Calculated properties

When Sn substituting for Al at the Σ5 (310)[001] symmetric tilt grain boundary in CsCl-type NiAl (substituting for Al 1.3 Å from the boundary plane, one solute atom per 0.78 nm²) is calculated with DFT-r2SCAN (remark: not checked against measurements), the E_seg vs. substitutional solute in bulk NiAl (E_seg < 0: segregation favored) is -0.45 eV.